DFT results

compound, symmetry, system, functional, defect formation energy [eV]
Au8Ag3Ga2, Cmmm, "neutral Au-on-Ag antisite (10-fold site), 26-atom cell, from the pure elements", DFT-PBEsol, 0.09